hexagonal CdSe, Cd-site Ru ($\mathrm{Ru_{Cd}}$) | r²SCAN+rVV10 | d$_{min}$(Ru–Se), q = +1: 2.41 Å | off-center distance of the Ru dopant, charge state +1: 0.10 Å
gamma-InSe, Ru interstitial ($\mathrm{Ru_{i}}$) | DD-RSH-CAM | d$_{min}$(Ru–Se), q = +1: 2.72 Å | d$_{min}$(Ru–In), q = 0: 2.71 Å | d$_{min}$(Ru–In), q = -1: 2.66 Å
2H-MoSe$_2$, Ru interstitial ($\mathrm{Ru_{i}}$) | r²SCAN+rVV10 | d$_{min}$(Ru–Se), q = +2: 2.49 Å
ZnSe, Zn-site Ru ($\mathrm{Ru_{Zn}}$) | DD-RSH-CAM | d$_{min}$(Ru–Se), q = -1: 2.50 Å | off-center distance of the Ru dopant, charge state -1: 0.00 Å
α-As$_2$Se$_3$, Ru interstitial ($\mathrm{Ru_{i}}$) | r²SCAN+rVV10 | d$_{min}$(Ru–Se), q = +2: 2.51 Å | d$_{min}$(Ru–Se), q = +1: 2.50 Å | d$_{min}$(Ru–As), q = 0: 2.36 Å | d$_{min}$(Ru–As), q = -1: 2.36 Å | d$_{min}$(Ru–As), q = -2: 2.32 Å
cristobalite-like GeSe$_2$ (space group I$\bar{4}$2d, tetragonal), Ru interstitial ($\mathrm{Ru_{i}}$) | DD-RSH-CAM (remark: this charge state isn't settled) | d$_{min}$(Ru–Se), q = +2: 2.47 Å | d$_{min}$(Ru–Ge), q = 0: 2.34 Å | d$_{min}$(Ru–Ge), q = -2: 2.36 Å | d$_{min}$(Ru–Ge), q = -3: 2.35 Å | d$_{min}$(Ru–Ge), q = -4: 2.30 Å